thermal atomic layer deposition of iridium from [Ir(C2H4)2(acac)] and CH3CH2OH on the Ir(111) surface, doses: 10 Pa for 2 s then 100 Pa for 10 s, with 5 s purges, acac: acetylacetonate / a mean-field microkinetic model on r2SCAN+rVV10//rev-vdW-DF2 (worse than guessing on published processes) (remark: this model missed its lab check; the model has no sink for the precursor's carbon, so any that stays limits growth; no growth of Ir, with solid C favoured; that may be false, as this functional puts deposition too far uphill; not yet steady) / net growth per cycle of iridium at a deposition temperature of 100 °C 0.00 atoms/nm²